AK13 predicts that AlB2PAs2 (Imm2) (+2% uniaxial strain along [010], other dimensions held) has a computed band gap of 1.72 eV.

GAM gives orthorhombic Ti3Al5 (Cmmm, no. 65) a ΔHf of -0.41 eV per atom.

HSE06 hybrid DFT gives Zr3ScCd4 (I4mm) a computed band gap of 0.00 eV.

DFT (PBEsol) predicts that BaFeRhP2 (I-4m2) (+1% uniaxial strain along [001]) (remark: without LO-TO splitting) has a highest optical phonon frequency at Γ of 404 cm-1.

HSE06 hybrid DFT gives trigonal LiRuF6 (P312, no. 149) a density of 3.727 g/cm3, a mean nearest-neighbour (NN) spacing of 1.885 angstrom, a unit-cell parameter a of 4.953 angstrom, a lattice parameter c of 4.656 angstrom and an average nearest-neighbor distance at the 6-coordinate Li site of 2.096 angstrom.

HISS gives Zr2S3Te (P3m1) (-0.5% biaxial strain in the (0001) plane) a density of electronic states g(E) within roughly 0.2 eV on either side of the Fermi level of 0.112 states/eV per atom.

PBE0 predicts that trigonal CsKSeS (P3m1, no. 156) has a computed minimum vertical band gap of 3.071 eV.

DFT (PBEsol) gives rhombohedral CdZn6Te7 (R3m, no. 160) (remark: doubtful) a ⟨ε∞⟩ of 9.126, a directionally averaged lattice thermal conductivity κL at 300 K of 7.225 W/m-K, a 300 K lattice thermal conductivity (LTC) transverse to the c axis of 7.905 W/m-K, a lattice thermal conductivity κL along c at 300 K of 5.865 W/m-K, an average lattice thermal conductivity of the isotopically pure crystal at 300 K of 7.443 W/m-K and a mean long-wavelength refractive index of 3.021.

r2SCAN meta-GGA predicts that rhombohedral Mg4ZnS4Se (R3m, no. 160) has an electron band mass of 0.22 m_e.

DFT (PBEsol) predicts that SrInCuS3 (Cmcm) has an elastic Debye temperature θD of 247.9 K.

SevenNet-0 (machine-learned potential) predicts that K5H4F (R-3m) has a ΔHf of -0.70 eV per atom.

rev-vdW-DF2 gives orthorhombic Pt2SeS (Fmmm, no. 69) a lowest optical phonon frequency at Γ (imaginary shown as negative) of 62.27 cm-1.

r2SCAN meta-GGA predicts that Sr4AsBiO (I4mm) has a mean long-wavelength refractive index of 2.711.

DFT (PBEsol) predicts that monoclinic ZnInAlSe2S2 (C2, no. 5) has a mean atomic volume of 23.6 Å³ per atom.

r2SCAN meta-GGA predicts that tetragonal HfIn2Sn (I-4m2, no. 119) has a lowest optical phonon frequency at Γ (imaginary shown as negative) of 69.74 cm-1.

DFT-LDA gives triclinic CuAgGa2S2Se2 (P1, no. 1) (fixed CuAgIn2S2Se2 cell) (remark: doubtful: the gap is so narrow that the bands may be crossed or inverted) a computed band gap of 0.04 eV.